Simulation summary

a-InGaZnO₄ (low density, 5.53 g/cc), Zn atom (neighbours O at 2.01, 2.02, 2.03 and 2.47 Å; H at 1.71 Å; nearest metal Zn at 2.81 Å; 1.71 Å from the defect) at interstitial H (charge -1; as H on metal; nearest metals Zn at 1.7 Å, In at 1.9 Å, Zn at 2.9 Å, In at 2.9 Å and In at 3.4 Å)
functional: HSE06 ΔSCF on r2SCAN geometries
remark: not checked against measurements; a learned potential made the glass; usually not the lowest form at this charge; without the cell's charged background, about 0.2 eV higher per unit of positive charge
Zn 2p chemical shift in binding energy, referenced to the average of all Zn sites in the defect-free film: 0.51 eV

In-Ga-Zn oxide (amorphous, 1:1:2 metal atomic ratio), Zn atom (neighbours O at 1.90, 1.96, 1.99 and 2.13 Å; nearest metal Ga at 2.72 Å; 2.5 Å from the defect) at interstitial H (charge +1; as a hydroxyl; nearest metals In at 2.5 Å, Zn at 2.5 Å, In at 2.7 Å, In at 2.7 Å and Zn at 2.7 Å)
functional: r2SCAN ΔSCF
remark: not checked against measurements; a learned potential made the glass; without the cell's charged background, about 0.2 eV higher per unit of positive charge
Zn 2p chemical shift in binding energy, referenced to the average of all Zn sites in the defect-free film: 0.43 eV

In-Ga-Zn oxide (amorphous, 4:2:3 metal atomic ratio), Zn atom (neighbours O at 1.92, 1.98, 2.13 and 2.29 Å; H at 1.69 Å; nearest metal Ga at 2.99 Å; 1.69 Å from the defect) at interstitial H (charge -1; as H on metal; nearest metals Zn at 1.7 Å, In at 2.0 Å, Ga at 2.5 Å, Zn at 3.0 Å and In at 3.1 Å)
functional: LAK ΔSCF on r2SCAN geometries
remark: not checked against measurements; a learned potential made the glass; usually not the lowest form at this charge; includes a lasting rearrangement of the glass; without the cell's charged background, about 0.2 eV higher per unit of positive charge
Zn 2p chemical shift in binding energy, referenced to the average of all Zn sites in the defect-free film: -0.08 eV

amorphous In-Zn mixed oxide with a molar In-to-Zn ratio of 1:2, nearest metal to an H on metal at an O vacancy holding one H (charge +1)
functional: LAK ΔSCF on r2SCAN geometries
remark: not checked against measurements; a learned potential made the glass; without the cell's charged background, about 0.2 eV higher per unit of positive charge; some sites include a lasting rearrangement of the glass
mean Zn 2p core-level binding-energy shift over 5 Zn sites (relative to the Zn mean in the defect-free film): 0.24 eV
Zn 2p CLS (min. of 5 Zn sites, site BE minus average Zn BE in the defect-free film): -0.04 eV
Zn 2p chemical shift with respect to the average Zn 2p binding energy in the defect-free film, highest of 5 sites where that atom is zinc: 0.49 eV

amorphous Ga-Zn oxide (Ga:Zn = 1:5), Zn atom (with a share of the trapped electrons; neighbours O at 2.02, 2.06 and 2.17 Å; nearest metal Zn at 2.51 Å; 3.29 Å from the defect) at an O vacancy holding one H (charge -1; as H on metal; the missing O was bonded to 4 Zn; nearest metals Zn at 1.8 Å, Zn at 1.8 Å, Zn at 2.2 Å, Zn at 2.7 Å and Zn at 3.3 Å)
functional: LAK ΔSCF on r2SCAN geometries
remark: not checked against measurements; a learned potential made the glass; metals trap two of the electrons, and in HSE06 such forms are almost never as stable as charge +1; without the cell's charged background, about 0.2 eV higher per unit of positive charge
Zn 2p chemical shift in binding energy, referenced to the average of all Zn sites in the defect-free film: -0.10 eV

non-crystalline Al₂O₃ layer over a non-crystalline InGa₃Zn₂O₈ underlayer, Zn atom (bonded to 3 O at 1.92 to 2.12 Å and 1 Cl at 2.36 Å; bonded to the added Cl; 0.2 Å into the amorphous InGa3Zn2O8 from the interface) at an O vacancy with added Cl (charge +1; 0.8 Å into the amorphous InGa3Zn2O8 from the interface) in a stack
functional: r2SCAN ΔSCF on HSE06 geometries
remark: atoms' shifts narrowly missed their lab check; one small model of the interface
Zn 2p XPS peak shift toward higher binding energy from the average position inside the amorphous InGa₃Zn₂O₈ before the defect is introduced: 1.29 eV

amorphous In-Zn mixed oxide with a molar In-to-Zn ratio of 1:3, Zn atom (with a share of the trapped electrons; neighbours O at 1.97, 1.97 and 2.07 Å; nearest metal Zn at 2.52 Å; 2.16 Å from the defect) at interstitial H (charge -1; as a hydroxyl; nearest metals Zn at 2.2 Å, Zn at 2.4 Å, Zn at 2.4 Å, Zn at 2.4 Å and Zn at 2.4 Å)
functional: HSE06 ΔSCF on r2SCAN geometries
remark: not checked against measurements; a learned potential made the glass; it may ionize in a larger cell; metals trap two of the electrons, and in HSE06 such forms are almost never as stable as charge +1; without the cell's charged background, about 0.2 eV higher per unit of positive charge
Zn 2p chemical shift in binding energy, referenced to the average of all Zn sites in the defect-free film: -0.33 eV

amorphous In-Ga-Zn oxide (In:Ga:Zn = 5:1:6), Zn atom (with a share of the trapped electrons; neighbours O at 1.93, 2.08 and 2.13 Å; nearest metal Zn at 2.46 Å; 1.64 Å from the defect) at an O vacancy holding one H (charge -1; as H on metal; the missing O was bonded to 1 In and 3 Zn; nearest metals Zn at 1.6 Å, Zn at 1.8 Å, In at 2.0 Å, Zn at 2.2 Å and Zn at 3.1 Å)
functional: HSE06 ΔSCF on r2SCAN geometries
remark: not checked against measurements; a learned potential made the glass; it may ionize in a larger cell; metals trap two of the electrons, and in HSE06 such forms are almost never as stable as charge +1; without the cell's charged background, about 0.2 eV higher per unit of positive charge
Zn 2p chemical shift in binding energy, referenced to the average of all Zn sites in the defect-free film: -0.34 eV

In-Ga-Zn oxide (amorphous, 3:1:1 metal atomic ratio), Zn atom (neighbours O at 2.00, 2.03 and 2.04 Å; H at 1.70 Å; nearest metal Zn at 3.08 Å; 1.7 Å from the defect) at an O vacancy holding two H (charge 0; as two H on metals; the missing O was bonded to 1 In and 3 Zn; nearest metals Zn at 1.9 Å, Zn at 2.1 Å, In at 2.1 Å, Zn at 2.8 Å and Zn at 3.3 Å)
functional: r2SCAN ΔSCF
remark: not checked against measurements; a learned potential made the glass
Zn 2p chemical shift in binding energy, referenced to the average of all Zn sites in the defect-free film: 0.27 eV